Computed values

[r²SCAN+rVV10] Ca₄(O₂)F₆ [#12], (001) slab: surface energy = 0.59 J/m2
[r²SCAN+U] InWO₄ [#12], (201̄) slab: surface energy = 0.85 J/m2
[DFT (r2SCAN)] PtTiO₄ [#65], (010) slab: surface energy = 1.26 J/m2
[DFT (r2SCAN)] CaSiTeO₆ [#14], (101̄) slab: surface energy = 0.54 J/m2